Simulation summary

pseudomorphic Pt on clean MgO(100)
functional: rev-vdW-DF2
remark: the same calculation in r2SCAN+rVV10 missed its lab check on wetting; the program warned about an electronic state
mean adatom binding energy in the first ML, gas-phase atom reference (positive = bound): 3.83 eV

fully strained (unrelaxed in-plane) epitaxial Nb layer on V(100)
functional: rev-vdW-DF2
remark: the same calculation in r2SCAN+rVV10 missed its lab check on wetting; the program warned about an electronic state
mean adatom binding energy in the first ML, gas-phase atom reference (positive = bound): 7.44 eV

fully strained (unrelaxed in-plane) epitaxial V layer on Rh(111)
functional: rev-vdW-DF2
remark: the same calculation in r2SCAN+rVV10 missed its lab check on wetting; the program warned about an electronic state
mean adatom binding energy in the first ML, gas-phase atom reference (positive = bound): 5.61 eV

fully strained (unrelaxed in-plane) epitaxial Co layer on Al(110)
functional: r2SCAN+rVV10
remark: this method missed its lab check on wetting; includes a change of the substrate itself; a form with a torn or sheared substrate is lower
mean adatom binding energy in the first ML, gas-phase atom reference (positive = bound): 4.55 eV
energy per atom to bury the first monolayer beneath the top substrate layer: -0.84 eV

pseudomorphic Pt on clean ZrN(100)
functional: PBEsol
remark: the same calculation in r2SCAN+rVV10 missed its lab check on wetting; the program warned about an electronic state; includes a change of the substrate itself
mean adatom binding energy in the first ML, gas-phase atom reference (positive = bound): 5.25 eV

fully strained (unrelaxed in-plane) epitaxial Pd layer on Fe(100)
functional: RPBE
remark: the same calculation in r2SCAN+rVV10 missed its lab check on wetting
mean adatom binding energy in the first ML, gas-phase atom reference (positive = bound): 3.78 eV
energy per atom to bury the first monolayer beneath the top substrate layer: 0.69 eV

fully strained (unrelaxed in-plane) epitaxial V layer on Al(110)
functional: rev-vdW-DF2
remark: the same calculation in r2SCAN+rVV10 missed its lab check on wetting; the program warned about an electronic state
mean adatom binding energy in the first ML, gas-phase atom reference (positive = bound): 4.49 eV

pseudomorphic Ni on Mo(110)
functional: rev-vdW-DF2
remark: the same calculation in r2SCAN+rVV10 missed its lab check on wetting; the program warned about an electronic state
mean adatom binding energy in the first ML, gas-phase atom reference (positive = bound): 5.17 eV

pseudomorphic V on Pt(110)
functional: rev-vdW-DF2
remark: the same calculation in r2SCAN+rVV10 missed its lab check on wetting; the program warned about an electronic state
mean adatom binding energy in the first ML, gas-phase atom reference (positive = bound): 6.40 eV